The band of the antisymmetric Ge-H stretch of GeH3 bonded to Si (2 modes per cell) at the reacting site after the step Ge2H6(g) → GeH3* + GeH3* (at two top atoms that face each other across a trough (bare Si and bare Si)) on otherwise H-covered Si(110) (1.3 nm² cell) was studied in DFT-PBEsol (remark: the product may have lower forms), where its ω$_{harm}$ (intensity-weighted mean) equals 2094 cm-1.

Within PBEsol on r2SCAN+rVV10 geometries, a freestanding nanosheet of polar Pmn2_1-phase HfO$_{2}$ with (101) faces and 6 cation layers (hkl with respect to a = 3.4 Å, b = 5.1 Å, c = 3.8 Å, both surfaces with 1 adsorbed H$_{2}$O per 26 Å² supercell, surfaces named by the as-cut polarization direction) (remark: not checked against measurements) is found to have an energy of the parent bulk crystal relative to the bulk monoclinic (P21/c) phase of 115.1 meV per cation.

Within rev-vdW-DF2, outward diffusion of O at the Si-terminated NbSi2(10-12) surface (the most weakly bound atom of an adsorbed layer of 9.8 O atoms/nm² (10 per cell), with the others left on the surface, from its most stable site up to 2.15 Å deep to that on the surface) (remark: not checked against measurements; the layer reconstructs the surface, and other reconstructions may be lower; metastable, as a structure with another adatom moved lies lower; the saddle leads to a state with another adatom moved; not the effective barrier, as the route passes a lower minimum that would trap the atom) is found to have a saddle-point energy relative to the initial site, ZPE not included of 2.02 eV.

Within r2SCAN+rVV10, the band of the O-H stretch of weakly hydrogen-bonded OH bonded to Si (2 modes per cell) at the reacting site before the step O-Ru(C5H5)* + HCOOH → O-Ru(O2CH)* + CpH (earlier: RuCp2 binds at O-H and loses Cp as CpH) on OH-terminated α-cristobalite SiO$_{2}$(101) with 4.9 single Si-OH groups per nm² (1.6 nm² surface cell) is found to have an average bond length for the stretching mode of 0.969 angstrom, a Cartesian harmonic force constant k coupling the two atoms along their bond of 46.7 eV/Å² and a H···O hydrogen-bond length of 2.26 angstrom.

Within transition-state theory on rev-vdW-DF2 on r2SCAN+rVV10 geometries, one Kr atom in amorphous HfAl$_{2}$O$_{5}$ network (remark: not checked against measurements; a learned potential made the glass; uncertain by an order of magnitude or more; a real film may be far more permeable; in some cells one of the path's saddles is unconfirmed, so the barrier may be too low, or a lower path may be missing) is found to have a log10 of the permeation coefficient in mol/(m·s·Pa) (low-pressure limit, 25 °C, median of 5 cells) of -125.1, a log10 of the permeation coefficient in mol/(m·s·Pa) (low-pressure limit, 200 °C, median of 5 cells) of -84.3 and a log10 of the permeation coefficient in mol/(m·s·Pa) (low-pressure limit, 400 °C, median of 5 cells) of -63.6.

the transition state of the gas-phase protolysis B(CH3)2(OCH3) + CH3OH → B(CH3)(OCH3)2 + CH4 (singlet path) was studied in ωB97X-D3(BJ), where its length of the breaking B–C bond equals 1.85 angstrom, its Mayer bond order for the B-C bond being cleaved equals 0.72, its length of the breaking H–O bond equals 1.20 angstrom, its Mayer bond order for the H-O bond being cleaved equals 0.44, its distance between the B and O atoms of the bond being made equals 1.61 angstrom and its B–O Mayer bond order (forming bond) equals 0.65.

Within DFT (r2SCAN), an O atom (bonded to 2 In and 2 Zn; 3.38 Å from the defect) at interstitial H (charge +1; as a hydroxyl; nearest metals Ga at 2.5 Å, In at 2.7 Å, Zn at 2.7 Å, Zn at 2.7 Å and Zn at 2.9 Å) in amorphous mixed oxide of indium, gallium and zinc in the atomic proportions 1:1:2 (remark: such values missed their lab check; a learned potential made the glass) is found to have a ¹⁷O quadrupolar coupling constant C_Q of 2.36 MHz and a η$_{Q}$ of 0.38.

Within rev-vdW-DF2, cyclo[CH(SiCl$_{3}$)CHCHCHCH] adsorbed on Mo/Si-terminated tetragonal MoSi$_{2}$(110) (remark: some starts fell apart, so it may be short-lived) is found to have a shortest interfacial C–Si bond, adsorbate C to surface Si of 1.95 angstrom, a shortest interfacial C–Mo bond, adsorbate C to surface Mo of 2.35 angstrom, a length of the longest Cl-Si bond within the adsorbed species of 2.06 angstrom, a d_Si–C of the adsorbed species of 1.87 angstrom and a length of the longest C-C bond within the adsorbed species of 1.55 angstrom.